the gas-phase reaction Ru(EtCp)2 + SiH(NH2)3 → RuH(EtCp) + Si(NH2)3(cyclo[C(CH2CH3)CHCHCHCH]) (second reactant: a molecular model of a hydride on nitride; surface modeled: silicon nitride) was studied in ωB97X-D3(BJ), where its length of the first reactant's ruthenium–carbon bond undergoing reaction equals 2.16 angstrom, its Mayer's bond order for the reacting ruthenium-carbon bond in the first-listed reactant equals 2.42, its Ru partial charge in the first reactant (Hirshfeld scheme) equals 0.30 e, its Si–H interatomic distance for the bond undergoing reaction in the second reactant equals 1.49 angstrom, its Mayer bond order (MBO) of the reactive Si–H bond in the second reactant equals 0.95 and its net atomic charge of Si in the second reactant from Hirshfeld analysis equals 0.42 e.
Within r2SCAN + harmonic transition-state theory, an O vacancy near the interface of amorphous HfO2 on amorphous Al2O3 (5.5 Å into the amorphous HfO2 from interface 1, total charge +2, reaction: H in the O vacancy + H on a nearby anion → the vacancy + H2) (remark: one path at one site in one model; only H's modes are counted, with one too many at the saddle; no tunnelling; not checked against measurements) is found to have a ratio of reverse rate constants for H and D, k$_{r}$(H)/k$_{r}$(D), at 125 °C of 1.6 and a ratio of reverse rate constants for H and D, k$_{r}$(H)/k$_{r}$(D), at 400 °C of 1.4.
a 4-layer stack of InSe in AbbA BccB AbbA BccB stacking (sites lettered from the bottom, anions in capitals) was studied in DFT (LDA) (remark: not checked against measurements; the LDA lacks long-range dispersion), where its interlayer binding energy E$_{b}$ per interface equals 10.20 meV/Å².
An O atom (bonded to 2 In and 2 Zn; 3.35 Å from the defect) at an O vacancy holding one H (charge +1; as H on metal; the missing O was bonded to 3 In and 1 Ga; nearest metals Ga at 1.9 Å, In at 2.2 Å, In at 2.4 Å, In at 2.6 Å and Zn at 3.3 Å) in amorphous InGaZnO4 of low density (5.53 g/cm³) was studied in DFT (r2SCAN) (remark: such values missed their lab check; a learned potential made the glass; includes a lasting rearrangement of the glass), where its C_Q (e²qQ/h) of ¹⁷O equals -2.70 MHz and its EFG asymmetry parameter η equals 0.86.
A substitutional palladium atom in Rh was studied in DFT (r2SCAN) (remark: the same calculation in PBEsol missed its lab check), where its trace of the relaxation volume tensor equals 1.1 Å3, its formation energy sensitivity to equibiaxial tensile strain in the (111) plane, ∂E$_{form}$/∂ε equals -29 meV/% and its strain coefficient of the formation energy for uniaxial stress along [100], tension positive equals -8 meV/%.
Within ωB97M-V//ωB97X-D3(BJ), gaseous C7H5N2 (SMILES N#Cc1ccc([NH])cc1) (remark: not checked against measurements) is found to have an adiabatic electron affinity of 2.45 eV.
Within r2SCAN+rVV10, the reaction HfH4* → Hf vacancy + HfH4(g) at a top Hf atom (originally bonded to 5 F and 1 O) on amorphous HfO2 with 6.7 F per nm² (1.19 nm² cell) (remark: not checked against measurements; one patch of a glass that a learned potential made; the surface is metastable, as it has a lower form) is found to have a desorption energy of the etching product of 5.29 eV.
Within r2SCAN+rVV10, the reaction HfCl4 → HfCl3* + Cl* at a full inhibitor layer of butylphosphonic acid (bound by BuPO3H2 → PC4H10O3* + ½ H2; 5.4 per nm²), less one molecule per cell, on W(110) (clean surface) (1.48 nm² cell) (remark: the inhibitors move aside, over an unknown barrier; the reference layer relaxed to a lower form) is found to have a Hf–Cl distance of the forming or breaking bond in the activated complex of 3.75 angstrom, a Hf–W distance of the forming or breaking bond in the activated complex of 3.40 angstrom and a Cl–W distance of the forming or breaking bond in the activated complex of 3.40 angstrom.
Within ωB97M-V//ωB97X-D3(BJ), gaseous HfCl4 (name: hafnium tetrachloride) is found to have a chlorine 3p content of the orbital vacated by vertical electron removal of 100 % and a hole-orbital RMS radius (vertical ionisation) of 2.4 angstrom.
the dissociative attachment process e + VH$_{4}$ → H⁻ + VH$_{3}$ in the gas phase was studied in B2GP-PLYP-D3(BJ)//ωB97X-D3(BJ) (remark: not checked against measurements), where its thermochemical reaction threshold ΔE(0 K) equals 1.11 eV.
Within r2SCAN on HSE06 geometries, a complex of a hydrogen interstitial defect and a hydrogen interstitial defect in Si$_{2}$N$_{2}$O in #36 (charge +1, spin 1/2, about C1 symmetry, nucleus: O with 2 Si at 1.62 to 1.63 Å, 2.22 Å from the atom with the most spin) (remark: this charge is never the stable one) is found to have a C$_{Q}$(¹⁷O) of -5.02 MHz and a site spin magnetisation (Voronoi-cell integration) of 0.044 electrons.
Within HSE06 ΔSCF on r2SCAN+rVV10 geometries, a Cl atom (in ClMoO2; bonded to Mo) of the adsorbed product of the step Si-H* + MoO2Cl2 → Si-MoO2Cl* + HCl on H-terminated Si$_{0.5}$Ge$_{0.5}$(100)-(2×1) (one H per dimer atom) (coverage 0.82 per nm²) (remark: its lab check passed, but had no case like this; one random arrangement of the alloy; the product may have lower forms; less sure, as electrons probably drifted into a level that the hole pulls down) is found to have a Cl 2p3/2 binding energy (referenced to the vacuum level of the adsorbate-free surface, calibrated to one measured line) of 203.84 eV.
Within HSE06 on r2SCAN geometries, a Ga atom (bonded to 4 O; 3.38 Å from the defect) at an O vacancy (charge 0; the missing O was bonded to 1 In, 1 Ga and 1 Zn; nearest metals Ga at 1.5 Å, In at 1.9 Å, Zn at 2.5 Å, Ga at 3.4 Å and Zn at 3.5 Å) in amorphous In-Ga-Zn-O (In:Ga:Zn = 2:1:1) (remark: such values missed their lab check; a learned potential made the glass) is found to have a gallium-71 quadrupolar coupling C_Q of 17.4 MHz.
A surface Mo atom (bonded to 10 Mo, and to S of the adsorbate; level with the adsorbate-free surface's top heavy atom; one of 2 alike) beside intact adsorbed PhSH on bare Mo(110) slab (coverage 0.89 per nm²) was studied in r2SCAN ΔSCF on r2SCAN+rVV10 geometries (remark: its lab check passed, but had no case like this; at best metastable, as a reacted form is lower), where its Mo 3d5/2 binding energy (referenced to the Fermi level, calibrated to one measured line) equals 227.67 eV, its binding energy offset of the molybdenum 3d5/2 photoemission peak from the substrate's own peak equals -0.22 eV, its initial-state term of ΔE$_{B}$(Mo 3d5/2) relative to the substrate line equals -0.14 eV and its final-state (screening) contribution to the Mo 3d5/2 binding energy shift from the substrate line equals -0.08 eV.
gaseous MoOCl2 (name: dichlorooxomolybdenum) was studied in CCSD(T)//ωB97X-D3(BJ) (remark: not checked against measurements), where its vertical ionization energy equals 9.41 eV, its AIE equals 9.20 eV, its EA_v equals 2.01 eV, its adiabatic electron affinity equals 2.15 eV and its vertical photodetachment energy of the anion equals 2.19 eV.
Within r2SCAN+rVV10, one Ar atom in amorphous SiN:H containing 20 at.% hydrogen (modeled as Si$_{44}$N$_{62}$H$_{26}$) (at one cell's bottleneck, in a ring of 9 Si and 9 N atoms, centred 1.69 Å from the nearest atom of the undisturbed glass, closest contact Ar to H 2.23 Å) (remark: the glass is a bond-switching model) is found to have a jump distance of 5.1 angstrom, a maximum net displacement of a glass atom in the jump over the barrier of 1.0 angstrom, a single-hop migration barrier from the shallower site (coarser settings) of 0.68 eV and a saddle-point energy of that single hop relative to its lower-energy endpoint (lower-precision settings) of 1.91 eV.
Within PBE0-D3(BJ), the gas-phase reaction SiH3OH → SiH2OH + H (remark: not checked against measurements) is found to have a reaction enthalpy at 298 K of 366.7 kJ/mol and a ΔS$_{rxn}$ (298 K, 1 bar) of 121 J/(mol K).
Within HISS + transition-state theory with a kT/h prefactor, a (Ga2Al)≡N• dangling bond near the Si$_{3}$N$_{4}$/polar Al$_{0.25}$Ga$_{0.75}$N interfaces (0.8 Å into the Al0.25Ga0.75N from interface 2, the N face, (000-1), of Al0.25Ga0.75N against Si3N4, total charge 0, reaction: N• + H2 → N-H + H) (remark: one path at one site in one model; the released atom ends up bonded, not free; more than one step, with one saddle converged; not checked against measurements) is found to have a log10 of the ZPE-corrected forward rate constant in s⁻¹ at 125 °C of 8.2, a log10 of the ZPE-corrected forward rate constant in s⁻¹ at 400 °C of 10.3, a log10(k$_{reverse}$ [s⁻¹]) at 125 °C, incl. ZPE of 4.2 and a log10(k$_{reverse}$ [s⁻¹]) at 400 °C, incl. ZPE of 8.0.
Within a collision-limit estimate on PBE0-D3(BJ), the gas-phase reaction Ti(NMe2) → Ti + NMe2 (remark: not checked against measurements; a ground state's spin is unsure) is found to have a log10 of the upper limit to the high-pressure-limit rate constant (s⁻¹) at 200 °C of -16.6, a log10 of the upper limit to the high-pressure-limit rate constant (s⁻¹) at 300 °C of -10.7 and a log10 of the upper limit to the high-pressure-limit rate constant (s⁻¹) at 400 °C of -6.7.
Within scalar-relativistic r2SCAN, a single gas-phase pair of neutral C and P atoms (lowest electronic state found, relative to the separate atoms) (remark: not checked against measurements) is found to have an interatomic potential at 0.3 Å of 970.4 eV, an interatomic potential at 0.35 Å of 673.1 eV, an interatomic potential at 0.4 Å of 477.4 eV, an interatomic potential at 0.45 Å of 346.5 eV, an interatomic potential at 0.5 Å of 257.4 eV and an interatomic potential at 0.6 Å of 151.9 eV.
Within dielectric-dependent r2SCAN hybrid on r2SCAN geometries, the perfect screw dislocation in SiC in F-43m (Burgers vector 1/2⟨110⟩, line along ⟨110⟩, core structure: shuffle set, in the middle of a six-membered ring, dipole array with cores 15 Å apart) (remark: the same calculation in HSE06 missed its lab check) is found to have an energy of the highest occupied state above the bulk valence band maximum, for a bulk band gap of 2.6 eV of 0.31 eV and a lowest unoccupied state above the bulk valence band maximum, for a bulk band gap of 2.6 eV of 2.54 eV.
Within CCSD(T)//ωB97X-D3(BJ), gaseous Mn(OH)2 (name: dihydroxomanganese) (remark: not checked against measurements) is found to have an AIE of 9.41 eV.
perovskite GdScO3 ((001) film at -2% biaxial strain, space group P21/m, pseudocubic axes a ≤ b, single domain at 0 K and fixed strain) was studied in DFT (LDA) (remark: not checked against measurements), where its lowest principal static k-value equals 19.4, its middle eigenvalue of the static dielectric tensor equals 25.9 and its static relative permittivity ε$_{r}$ (maximum principal value) equals 27.3.
Within DFT (r2SCAN), bismuth replacing platinum at the intrinsic stacking fault on the (111) plane in Pt in #225 is found to have a net atomic charge of Bi from Bader analysis, site nearest the fault plane of 1.05 e, a shortest interatomic distance from Bi at the site adjacent to the fault plane (closest site) of 2.84 angstrom, a Bader charge of Bi far from the fault of 1.07 e, a shortest bond length of Bi in the bulk-like region away from the fault of 2.827 angstrom and a relaxation volume far from the fault of 8.3 Å3.